{"formula": "Zn2InGaO5", "sg": "P63/mmc", "xc": "perturbation theory (r²SCAN)", "optical dielectric constant (AMSET input)": 4.1}
{"formula": "ordered Bi2Te1.5S1.5", "sg": "R3m, No. 160", "case": "temperature: 600, bands: hse06, carriers: holes, doping: 19", "xc": "perturbation theory (r²SCAN)", "optical dielectric constant (AMSET input)": 16.7}
{"formula": "HgZn2Se3", "sg": "Cc, No. 9", "xc": "perturbation theory (r²SCAN)", "optical dielectric constant (AMSET input)": 7.8}
{"formula": "ordered Mg0.25Hg0.75S", "sg": "I-42m, No. 121", "case": "temperature: 900, bands: hse06, carriers: electrons, doping: 19", "xc": "perturbation theory (r²SCAN)", "optical dielectric constant (AMSET input)": 7.1}
{"formula": "SrTiGeO5", "sg": "P21/c", "xc": "perturbation theory (r²SCAN)", "optical dielectric constant (AMSET input)": 4.2}
{"formula": "CIPS (CuInP2S6)", "xc": "perturbation theory (r²SCAN)", "optical dielectric constant (AMSET input)": 6.4}
{"formula": "Ca2BiF", "sg": "Cmcm, No. 63", "case": "temperature: 900, bands: hse06, carriers: electrons, doping: 19", "xc": "perturbation theory (r²SCAN)", "optical dielectric constant (AMSET input)": 7.8}
{"formula": "PbAl2Te4", "sg": "P4/nbm, No. 125", "xc": "perturbation theory (r²SCAN)", "optical dielectric constant (AMSET input)": 10.1}
{"formula": "Sb2AsS2", "sg": "C2/m", "xc": "perturbation theory (r²SCAN)", "optical dielectric constant (AMSET input)": 14.6}
{"formula": "Sb2TeS2", "sg": "R3m", "xc": "perturbation theory (r²SCAN)", "optical dielectric constant (AMSET input)": 20.6}
{"formula": "Na2ZnO2", "sg": "P21/c, No. 14", "xc": "perturbation theory (r²SCAN)", "optical dielectric constant (AMSET input)": 3.3}
{"formula": "Si2BP", "sg": "I-42d, No. 122", "xc": "perturbation theory (r²SCAN)", "optical dielectric constant (AMSET input)": 10.3}